YPd$_{2}$In [Fm$\bar{3}$m] was studied in r2SCAN, where its optical absorption per unit volume of a small spherical particle in water between 400 and 700 nm equals 32 μm²/μm³ and its optical absorption per unit volume of a small spherical particle in water between 700 and 1350 nm equals 3.4 μm²/μm³.
Within r2SCAN, Ti$_{5}$Bi [P$\bar{6}$2m] is found to have a mean net atomic charge of Ti from Bader analysis of 0.30 e and a mean net atomic charge of Bi from Bader analysis of -1.52 e.
Within r2SCAN, AgAu$_{2}$Zn$_{3}$ [Cmmm] is found to have an elastic stiffness C44 of 59.6 GPa, an elastic stiffness C55 of 54.7 GPa and an elastic stiffness C66 of 6.8 GPa.
Within r2SCAN, La$_{5}$Ru$_{2}$In [I4/mcm] is found to have a perceptual lightness L* of 82, a CIE a* of 1, a b* of 4 and a colour coordinate C* (CIELAB) of 4.
Within r2SCAN+rVV10, K$_{4}$YNp$_{3}$Se$_{8}$ [R$\bar{3}$m] is found to have a mean net atomic charge of K from Bader analysis of 0.80 e, a mean net atomic charge of Y from Bader analysis of 1.97 e, a mean net atomic charge of Np from Bader analysis of 1.80 e and a mean net atomic charge of Se from Bader analysis of -1.32 e.
TeSe2 [P2] was studied in r2SCAN+rVV10, where its distance to the convex hull equals 30 meV per atom, its cohesive energy equals 2.62 eV atom⁻¹, its crystal density equals 5.41 g/cm³ and its formation energy per atom including spin-orbit coupling equals 0.016 eV atom⁻¹.
Cu$_{6}$AuAl [P$\bar{6}$m2] was studied in r2SCAN, where its ε′(633 nm) equals -16 and its imaginary part of the dielectric constant at a wavelength of 633 nm equals 11.
Within r2SCAN+rVV10, Ra3ThTe7 [Imm2] is found to have a distance to the convex hull of 15 meV per atom, a cohesive energy of 4.13 eV atom⁻¹, a crystal density of 6.76 g/cm³ and a formation energy per atom including spin-orbit coupling of -1.502 eV atom⁻¹.
Within r2SCAN, Sc$_{4}$Pd$_{15}$In [P4/mmm] is found to have a plasma frequency of 3.83 eV, an rms electron group velocity at E$_{F}$ of 3.75 ×10⁵ m/s, a product of resistivity and mean free path of 14.6 ×10⁻¹⁶ Ω m², a smallest principal plasma frequency of 2.87 eV, a maximum plasma energy ħω_p of 4.23 eV and a ρλ product along the best axis of 12.4 ×10⁻¹⁶ Ω m².
Within r2SCAN, AgPd$_{2}$O$_{4}$ [C2/m] is found to have a mean net atomic charge of Ag from Bader analysis of 0.71 e, a mean net atomic charge of Pd from Bader analysis of 1.34 e and a mean net atomic charge of O from Bader analysis of -0.85 e.
Within r2SCAN, YbHg [Pm-3m] is found to have an Yb 5d contribution to N(E$_{F}$) in states per eV per Yb atom of 0.60, an Yb 4f contribution to N(E$_{F}$) in states per eV per Yb atom of 0.90 and a Hg 5d contribution to N(E$_{F}$) in states per eV per Hg atom of 0.015.
C2H12B2N2 [P21/c] was studied in HSE06, where its calculated smallest direct band-gap energy E$_{g}$,dir equals 7.74 eV and its calculated band gap with SOC equals 7.61 eV.
Sc$_{3}$PdPt$_{2}$ [P4/mmm] was studied in r2SCAN, where its unscreened Drude plasma frequency ħω_p equals 6.78 eV, its position of the lowest plasmon resonance equals 2.63 eV, its transparency bandwidth above the plasmon resonance equals 0.00 eV, its −Re(ε)/Im(ε) at a wavelength of 633 nm equals 0.88, its solar-weighted absorptance of an optically thick sample equals 35 % and its luminous transmittance of a 10 nm thick film equals 55 %.
C$_{15}$H$_{22}$N$_{2}$ [P2$_{1}$] was studied in r2SCAN + spin-orbit coupling, where its spin-splitting energy ΔE (VB) equals 0.00 meV and its CB spin splitting equals 0.00 meV.
Within r2SCAN+U, ZnMnGeO4 [Pnma] is found to have a conduction-band density-of-states effective mass of 0.33 m_0, an effective conduction band density of states (300 K) of 4.8e+18 per cm³, an energy separation to the next conduction band of the same spin of 1.48 eV, an effective mass of holes of 21 m_0, a valence-band density-of-states effective mass of 16 m_0 and a hole effective density of states (Nv) at 300 K of 1.7e+21 per cm³.
Ba$_{2}$NiAgN [P4/mmm] was studied in r2SCAN, where its magnitude of e²qQ/h at the Ni site equals 8.50 MHz, its highest zero-field quadrupole resonance frequency of the Ni nuclei equals 4.25 MHz, its zz component of the Ag electric-field-gradient tensor in its principal axis system equals -5.25 ×10²¹ V/m², its silver electric field gradient (EFG) asymmetry parameter equals 0.00, its zz component of the N electric-field-gradient tensor in its principal axis system equals -2.45 ×10²¹ V/m² and its nitrogen electric field gradient (EFG) asymmetry parameter equals 0.00.